* AlIn2Ga2P3As2 (Cm): r2SCAN (remark: doubtful: it includes the strain energy of another functional's geometry) enthalpy of mixing ΔH_mix from the Cm end members In3Ga2P3As2 and Al3Ga2P3As2 4.464 meV atom⁻¹